Computed values

Crystal	Symmetry	Case	Functional	Remark	Result	experiment
silicon diselenide	P3221	-	GGA-PBEsol	-	static relative permittivity 11.4	-
Mg2EuAs2	P-3m1	-1.5% biaxial strain in the (0001) plane, other dimensions held	PBEsol+SOC	-	DOS within ~0.2 eV of EF 0.987 states/eV per atom; maximum atom-resolved spin moment 6.528 μ_B; maximum absolute m_orb over all atomic sites 0.307 μ_B	-
SrVF6	R-3m	+2% biaxial strain in the (11-20) plane	GGA-PBEsol	without LO-TO splitting	ω_max(Γ) 616 cm-1	-
Ta2Ru	P4/mmm	-	MN15-L	-	DOS within ~0.2 eV of EF 0.770 states/eV per atom	-
PtSeO4	I-4	on the lattice of PtSO4	HSE	-	calculated smallest valence-to-conduction band gap at the same k-point 3.339 eV	-
MgRhCuGa	Pmmm	-	MACE-MPA-0 (machine-learned potential)	-	ΔHf -0.42 eV/atom	-
RuRh4Al5	P4/mmm	-	SOGGA	-	DOS within ~0.2 eV of EF 0.234 states/eV per atom	-
zinc silicate	Cmmm	-	WC	-	calculated band gap Eg 1.83 eV	Zn2SiO4 (willemite, R-3): band gap 5.4 eV
SrSF	C2/m	-	PET-MAD-S 1.6 (machine-learned potential)	without LO-TO splitting	ω_max(Γ) 486 cm-1	-
Sn2Ge3SeTe4	R3m	-	TM	-	calculated band gap Eg 0.34 eV	-
CdZn3Hg2S5Se	Cm	+3.6% biaxial strain in the (001) plane, other dimensions held	PET-MAD-S 1.6+D3(BJ) (machine-learned potential)	without LO-TO splitting	ω_max(Γ) 297 cm-1	-
SrAl2Te4	P4/nbm	-3% biaxial strain in the (110) plane, other dimensions held	GGA-PBEsol	-	min. optical phonon freq. at Γ (imag. as negative) 36.59 cm-1	-
Cu2NiO2	R-3m	-	GGA-PBEsol	-	cell volume per atom 9.6 Å^3/atom	-
silver carbonate	P21/m	+1.5% shear strain between [001] and [010]	HSE	-	calculated band gap Eg 2.06 eV	unstrained Ag2CO3 (monoclinic, P21/m): band gap 2.5 eV
TiVCSi	Pmm2	-	HSE	-	calculated band gap Eg 0.00 eV	-
TiSn2Se6	C2/m	-	DFT-LDA	-	calculated band gap Eg 0.00 eV	-
barium aluminum tantalate	Fm-3m	-	r²SCAN	-	static relative permittivity 24.3	-
C5Sn3	R3m	-	r²SCAN	-	ΔHf 1.31 eV/atom	-
AgCu5	P4/mmm	-	r²SCAN+SOC	-	DOS within ~0.2 eV of EF 0.285 states/eV per atom	-
Nb2Ru2CN	Pm	-	vdW-DF2	-	ΔHf -0.18 eV/atom	-
Pt4Si3Ge	Pm	-1% uniaxial strain along [001]	HISS+SOC	-	DOS within ~0.2 eV of EF 0.198 states/eV per atom; energy relative to the unstrained structure 0.927 meV/atom; stress along the uniaxial loading direction (positive for tension) -2.051 GPa	-
Fe8B3C	P422	-	GGA-PBEsol	-	cell volume per atom 8.5 Å^3/atom	-
NdCoSi3	I4mm	-	SevenNet-0 (machine-learned potential)	-	ΔHf -0.69 eV/atom	-
Mg2PbSnS4	Pmm2	-	GGA-PBEsol	-	calculated band gap Eg 0.61 eV	-